Simulation summary

α-Ga2O3 (R-3c) with Ti on 3.12% of the Ga sites (1.3×10²¹ cm⁻³), periodic array of neutral dopants, at the undoped r2SCAN lattice, site symmetry 1, no spin-orbit coupling by LAK on r2SCAN geometries (remark: not checked against measurements; another form is close in energy, and other methods may prefer it) -> mean energy of the second-lowest majority-spin Ti d level in the conduction band (above the valence band edge) 7.00 eV, bottom of the second-lowest majority-spin Ti d level in the conduction band (above the valence band edge) 6.68 eV, top of the second-lowest majority-spin Ti d level in the conduction band (above the valence band edge) 7.49 eV, filling of the second-lowest majority-spin Ti d level in the conduction band 0.0 %, share on Ti of the second-lowest majority-spin Ti d level in the conduction band 43 %